Calculated properties

- hydroxyl-free, siloxane-reconstructed α-quartz SiO2(0001) surface, Cl atom (bonded to Al) of intact adsorbed AlMe2Cl, coverage = 0.70/nm2: PBEsol ΔSCF on r2SCAN+rVV10 geometries (remark: not checked against measurements) core-level Cl 2p3/2 binding-energy shift (relative to Cl bonded to Al in gaseous AlMe2Cl) -1.36 eV
- (110) surface of GaAs with one OH group bound to each outermost gallium atom and one hydrogen atom to each outermost arsenic atom, Cl atom (in Cl3Ti; bonded to Ti; accepting an H bond from O; one of 3 alike) of the adsorbed product of the step O-H* + TiCl4 → O-TiCl3* + HCl, coverage = 0.74/nm2: PBEsol ΔSCF on r2SCAN+rVV10 geometries (remark: not checked against measurements; the surface is metastable, as it has a lower form; the product may have lower forms) core-level Cl 2p3/2 binding-energy shift (relative to Cl bonded to Ti in gaseous TiCl4) -1.86 eV
- Si(100)-(2×1), with one Cl on each dimer atom, Cl atom (in Cl2S, which has no bond to the surface; bonded to S; one of 2 alike) of reacted SOCl2 (split into Cl2S (with no bond to the surface) and O (on Si)), coverage 0.85 per nm²: HSE06 ΔSCF on r2SCAN+rVV10 geometries (remark: not checked against measurements; other products may be lower; less sure, as electrons probably drifted into a level that the hole pulls down) core-level Cl 2p3/2 binding-energy shift (relative to Cl bonded to S in gaseous SOCl2) -1.08 eV